Calculated properties

Q: What does one-shot HSE06 on r2SCAN+rVV10 orbitals and geometries give for a substrate-free ZrO2 film 6 cation layers thick, cut parallel to the (110) plane of the tetragonal P42/nmc crystal (indices referred to a 3.6 × 3.6 × 5.2 Å cell, in-plane lattice parameters optimized, as-cut areas used, clean surfaces) (remark: not checked against measurements)?
A: The surface energy per unit area (mean of both faces) is 1.68 J m-2, the E − E(bulk monoclinic P21/c) is 558.4 meV per cation and the total energy of the corresponding bulk phase relative to the bulk m-phase (P21/c) is 96.6 meV per cation.

Task: estimate the one-shot HSE06 on r2SCAN+rVV10 orbitals and geometries result for a freestanding Hf0.5Zr0.5O2 membrane with (100) faces and 6 cation layers, derived from the polar oIII polymorph (Pca2_1) (polar c axis, alternating Hf and Zr planes, under -3% biaxial strain, clean surfaces) (remark: not checked against measurements).
Answer: surface energy per unit area (mean of both faces, relative to the equally strained crystal) 1.49 J m-2, energy above the unstrained bulk P21/c phase 522.7 meV per cation and relative energy of the identically strained bulk counterpart (unstrained monoclinic P21/c bulk taken as zero) 151.1 meV per cation

Task: estimate the LDA on r2SCAN+rVV10 geometries result for a free-standing (100) film of 12 cation layers cut from polar orthorhombic (Pmn21) HfO2 (indexed on a 3.4 × 5.1 × 3.8 Å cell, bare) (remark: not checked against measurements).
Answer: surface energy per unit area (mean of both faces) 2.07 J m-2, E − E(bulk monoclinic P21/c) 519.5 meV per cation, total energy of the corresponding bulk phase relative to the bulk m-phase (P21/c) 101.0 meV per cation and magnitude of the vacuum potential step across the slab 0.01 eV